Computed values

At the r2SCAN meta-GGA level, manganese on the silicon site at the undissociated 60° dislocation in Si in Fd-3m, No. 227 (Burgers vector 1/2⟨110⟩, line along ⟨110⟩, glide plane (111), core structure: glide set, with a 5/7 ring and its core atoms paired along the line, one defect per 15.4 Å of line) shows a shortest bond length of Mn at the dislocation core in the 0 charge state of 2.37 Å, a q_Löwdin(Mn) at the dislocation core, defect charge q = 0 of 0.83 e, a m_Hirshfeld(Mn) at the dislocation core, q = 0 of 3.39 μB, a core-centre distance of the minimum-energy site, charge 0 of 2.5 Å and an excess Voronoi volume, in the undecorated dislocation core, of the lowest-energy site for defect charge 0 of -0.3 %.